Computed values

## amorphous Ga-Zn oxide (Ga:Zn = 2:1), O atom (bonded to 3 Ga; 3.89 Å from the defect) at interstitial H (charge +1; as a hydroxyl; nearest metals Zn at 2.3 Å, Ga at 2.4 Å, Zn at 2.8 Å, Ga at 3.0 Å and Ga at 3.1 Å)
HSE06 on r²SCAN geometries results
remark: such values missed their lab check; a learned potential made the glass
C_Q (e²qQ/h) of ¹⁷O: 6.76 MHz

## amorphous In-Zn oxide (In:Zn = 1:5), O atom (bonded to 4 Zn; 3.31 Å from the defect) at an O vacancy holding two H (charge 0; as two H on metals; the missing O was bonded to 4 Zn; nearest metals Zn at 1.7 Å, Zn at 2.0 Å, Zn at 2.1 Å, Zn at 2.6 Å and In at 3.1 Å)
HSE06 on r²SCAN geometries results
remark: such values missed their lab check; a learned potential made the glass
C_Q (e²qQ/h) of ¹⁷O: 2.62 MHz

## amorphous In-Zn-O with In:Zn = 5:1, O atom (bonded to 3 In; 2.85 Å from the defect) at interstitial H (charge -1; as H on metal; nearest metals In at 1.9 Å, In at 2.0 Å, Zn at 2.7 Å, In at 2.9 Å and In at 3.5 Å)
DFT (r2SCAN) results
remark: such values missed their lab check; a learned potential made the glass; usually not the lowest form at this charge; includes a lasting rearrangement of the glass
C_Q (e²qQ/h) of ¹⁷O: 4.51 MHz
asymmetry parameter of the nuclear quadrupole interaction: 0.31

## amorphous In-Ga-Zn oxide (In:Ga:Zn = 2:3:1), O atom (bonded to 1 In and 2 Ga; 2.82 Å from the defect) at an O vacancy (charge +2; the missing O was bonded to 2 In and 2 Ga; nearest metals Ga at 2.1 Å, In at 2.3 Å, Ga at 2.4 Å, In at 2.7 Å and Ga at 3.3 Å)
DFT (r2SCAN) results
remark: such values missed their lab check; a learned potential made the glass
C_Q (e²qQ/h) of ¹⁷O: -5.00 MHz
asymmetry parameter of the nuclear quadrupole interaction: 0.83

## amorphous In-Ga-Zn oxide (In:Ga:Zn = 1:3:2), O atom (bonded to 2 Ga and 1 Zn; 3.81 Å from the defect) at interstitial H (charge -1; as a hydroxyl; nearest metals Zn at 2.6 Å, Zn at 2.7 Å, Ga at 2.7 Å, In at 2.8 Å and Ga at 2.9 Å)
LAK on r²SCAN geometries results
remark: such values missed their lab check; a learned potential made the glass; metals trap two of the electrons, and in HSE06 such forms are almost never as stable as charge +1; the sign means little, as η is near 1
C_Q (e²qQ/h) of ¹⁷O: 4.98 MHz

## amorphous mixed oxide of indium, gallium and zinc in the atomic proportions 1:3:6, O atom (bonded to 1 In and 2 Zn; 2.92 Å from the defect) at an O vacancy with one H 2.4 Å away (charge -1; as H on metal; the missing O was bonded to 2 In, 1 Ga and 1 Zn; the metals nearest to the vacant site are In at 1.7 Å, Ga at 1.9 Å, Zn at 2.3 Å, In at 2.6 Å and Zn at 3.4 Å)
DFT (r2SCAN) results
remark: such values missed their lab check; a learned potential made the glass; it may ionize in a larger cell; metals trap two of the electrons, and in HSE06 such forms are almost never as stable as charge +1
C_Q (e²qQ/h) of ¹⁷O: 5.26 MHz
asymmetry parameter of the nuclear quadrupole interaction: 0.36

## amorphous mixed oxide of indium, gallium and zinc in the atomic proportions 2:1:3, O atom (bonded to 3 Zn; 3.62 Å from the defect) at an O vacancy (charge 0; the missing O was bonded to 2 In and 1 Zn; nearest metals In at 1.7 Å, In at 2.2 Å, Zn at 2.4 Å, In at 3.0 Å and In at 3.1 Å)
HSE06 on r²SCAN geometries results
remark: such values missed their lab check; a learned potential made the glass
C_Q (e²qQ/h) of ¹⁷O: 5.17 MHz

## amorphous Ga-Zn-O with Ga:Zn = 1:2, O atom (bonded to 1 Ga and 3 Zn; 3.25 Å from the defect) at an O vacancy (charge 0; the missing O was bonded to 3 Ga; nearest metals Ga at 1.4 Å, Ga at 1.7 Å, Ga at 2.4 Å, Zn at 3.4 Å and Zn at 3.7 Å)
HSE06 on r²SCAN geometries results
remark: such values missed their lab check; a learned potential made the glass; includes a lasting rearrangement of the glass
C_Q (e²qQ/h) of ¹⁷O: -2.01 MHz

## amorphous mixed oxide of indium, gallium and zinc in the atomic proportions 5:1:6, O atom (bonded to 2 In and 2 Zn; 3.07 Å from the defect) at an O vacancy with one H 2.5 Å away (charge -1; as H on metal; the missing O was bonded to 2 In and 2 Zn; the metals nearest to the vacant site are In at 1.6 Å, In at 1.9 Å, In at 2.5 Å, Zn at 2.5 Å and Zn at 2.8 Å)
HSE06 on r²SCAN geometries results
remark: such values missed their lab check; a learned potential made the glass; it may ionize in a larger cell; metals trap two of the electrons, and in HSE06 such forms are almost never as stable as charge +1; includes a lasting rearrangement of the glass; the sign means little, as η is near 1
C_Q (e²qQ/h) of ¹⁷O: -2.87 MHz

## amorphous In-Zn oxide (In:Zn = 2:1), O atom (bonded to 4 In; 3.22 Å from the defect) at interstitial H (charge -1; as a hydroxyl; nearest metals Zn at 2.5 Å, In at 2.5 Å, Zn at 2.5 Å, In at 2.9 Å and Zn at 3.1 Å)
LAK on r²SCAN geometries results
remark: such values missed their lab check; a learned potential made the glass; it may ionize in a larger cell; metals trap two of the electrons, and in HSE06 such forms are almost never as stable as charge +1
C_Q (e²qQ/h) of ¹⁷O: -2.24 MHz

## amorphous In-Ga-O with In:Ga = 3:1, O atom (bonded to 3 In and 1 Ga; 2.59 Å from the defect) at interstitial H (charge -1; as H on metal; nearest metals In at 1.8 Å, In at 2.3 Å, Ga at 2.4 Å, Ga at 2.6 Å and Ga at 2.9 Å)
LAK on r²SCAN geometries results
remark: such values missed their lab check; a learned potential made the glass; it may ionize in a larger cell; usually not the lowest form at this charge
C_Q (e²qQ/h) of ¹⁷O: -2.05 MHz

## amorphous Ga-Zn-O with Ga:Zn = 5:1, O atom (bonded to 3 Ga; 3.92 Å from the defect) at interstitial H (charge -1; as a hydroxyl; nearest metals Ga at 2.4 Å, Ga at 2.6 Å, Zn at 2.6 Å, Ga at 2.7 Å and Zn at 2.9 Å)
LAK on r²SCAN geometries results
remark: such values missed their lab check; a learned potential made the glass; metals trap two of the electrons; includes a lasting rearrangement of the glass; the sign means little, as η is near 1
C_Q (e²qQ/h) of ¹⁷O: -4.86 MHz

## amorphous In-Ga-O with In:Ga = 1:5, O atom (bonded to 1 In and 2 Ga; 3.52 Å from the defect) at interstitial H (charge +1; as a hydroxyl; nearest metals Ga at 2.3 Å, Ga at 2.5 Å, In at 2.8 Å, Ga at 2.8 Å and In at 3.3 Å)
DFT (r2SCAN) results
remark: such values missed their lab check; a learned potential made the glass; includes a lasting rearrangement of the glass
C_Q (e²qQ/h) of ¹⁷O: 4.22 MHz
asymmetry parameter of the nuclear quadrupole interaction: 0.28

## amorphous In-Zn oxide (In:Zn = 1:2), O atom (bonded to 1 In and 3 Zn at 1.94 to 2.07 Å), defect-free, quenched sample 6
LAK on r²SCAN geometries results
remark: such values missed their lab check; a learned potential made the glass
C_Q (e²qQ/h) of ¹⁷O: -2.49 MHz

## amorphous Ga-Zn oxide (Ga:Zn = 1:1), O atom (of a hydroxyl; neighbours Zn at 2.06 Å (which has 5 O), Zn at 2.08 Å (4 O), Ga at 2.09 Å (5 O); H at 0.974 Å; 0.97 Å from the defect) at interstitial H (charge -1; as a hydroxyl; nearest metals Zn at 2.5 Å, Ga at 2.6 Å, Ga at 2.6 Å, Zn at 2.7 Å and Zn at 2.9 Å)
DFT (r2SCAN) results
remark: such values missed their lab check; a learned potential made the glass; metals trap two of the electrons
C_Q (e²qQ/h) of ¹⁷O: -5.79 MHz
asymmetry parameter of the nuclear quadrupole interaction: 0.57

## amorphous In-Ga-O with In:Ga = 2:1, O atom (bonded to 3 In and 1 Ga; 2.58 Å from the defect) at an O vacancy holding two H (charge +2; as one H on metal and a hydroxyl; the missing O was bonded to 2 In and 1 Ga; nearest metals Ga at 1.9 Å, In at 2.2 Å, In at 2.2 Å, In at 3.4 Å and In at 3.7 Å)
DFT (r2SCAN) results
remark: such values missed their lab check; a learned potential made the glass
C_Q (e²qQ/h) of ¹⁷O: -2.22 MHz
asymmetry parameter of the nuclear quadrupole interaction: 0.56